Q: What does optB88-vdW give for Al₆AsP₅ (Cm) (remark: doubtful)?
A: The mean electron mass is 0.33 electron masses.

Task: estimate the r²SCAN result for AsPd₅Tl (P4/mmm).
Answer: density of states within about 0.4 eV of the Fermi level 0.213 states/eV per atom

Task: estimate the PET-OMAD-S (machine-learned potential) result for In6Al5GaP10As2 (P1).
Answer: energy of formation -0.35 eV per atom

Task: estimate the PET-OMAD-S (machine-learned potential) result for the (110) surface of LiI (Fm-3m) (17.0 Å film).
Answer: surface energy 0.22 J/m²

Task: estimate the PBE0@PBE result for a HfS₄Sn(010) slab (Pc) (slab thickness = 18.9 Å).
Answer: calculated smallest direct gap 1.887 eV

Task: estimate the WC result for Hf₃Si₂ (P4/mbm).
Answer: density of states within about 0.4 eV of the Fermi level 0.666 states/eV per atom

Task: estimate the PBE+D4 result for the neutral point defect Al_P (next to 1 B) in Al₆BGaP₈ (I4̄m2) (32-atom simulation cell) (remark: doubtful: the moment doesn't fit the electron count, so bands are partly filled on this k-mesh).
Answer: net spin moment of the cell 0.667 μB and largest spin moment on one atom 0.263 μB

Task: estimate the GGA-PBE result for an Al₄CoRh(112̄0) slab (R3̄m) (slab thickness = 8.1 Å).
Answer: work function 4.46 eV